DFT results

compound & case & theory & remark & mean effective coordination number of In & mean bond length of In [Å] & mean Bader charge of In [e] & shortest distance from In to In [Å] & shortest distance from In to O vacancy [Å] & mean change in the bond vectors far from the dopants [Å] \\
\hline
a free-standing (-111) film of 6 cation layers cut from monoclinic (P21/c) HfO2 & bare, doped with 2 In for Hf and 1 O vacancy per 44 Å² cell, dopants in the second cation layer & r²SCAN+rVV10 & not checked against measurements & 5.9 & 2.154 & 1.96 & 3.26 & 2.09 & 0.01 \\